DFT results

* monoclinic Ge1 Pt1 S4 [No. 12]: r²SCAN+rVV10 volume 19.5 A^3/atom
* YMn2Si2 [I4/mmm]: r²SCAN volume 15.8 A^3/atom
* orthorhombic Al2 Ti3 V1 [No. 65]: r²SCAN volume 15.8 A^3/atom
* tetragonal Ba1 Bi1 F1 Mg1 [No. 129]: r²SCAN+rVV10 volume 26.4 A^3/atom
* hexagonal As2 Hf6 Pt1 [No. 189]: r²SCAN volume 19.4 A^3/atom
* monoclinic Au1 Ge2 Pd1 [No. 11]: r²SCAN volume 17.5 A^3/atom
* tetragonal Mg1 Pd2 Y3 [No. 123]: r²SCAN volume 23.6 A^3/atom
* triclinic K₂Mn(SeO₄)₂·2H₂O [No. 2]: r²SCAN+U volume 12.8 A^3/atom